tetragonal tungstia in P4/ncc, No. 130, uniaxial [110] strain of -3% by PBEsol -> E_strained − E_unstrained 9.317 meV atom⁻¹, longitudinal stress in uniaxial tension (+) or compression (−) -7.956 GPa
CuCd2InSe4 in Cm, No. 8, -1% biaxial strain parallel to (010) by SevenNet-0 (machine-learned potential) -> E_strained − E_unstrained 1.010 meV atom⁻¹, average in-plane stress (tensile positive) -0.579 GPa
Hf2TiS6 in P-3m1, No. 164, +2% biaxial strain parallel to (0001) by MACE-MPA-0+D3(BJ) (machine-learned potential) -> E_strained − E_unstrained 8.588 meV atom⁻¹, average in-plane stress (tensile positive) 3.198 GPa
Ag2InBS4 in I-4, +2% biaxial strain in the (001) plane by PBEsol -> E_strained − E_unstrained 3.304 meV atom⁻¹, average in-plane stress (tensile positive) 1.328 GPa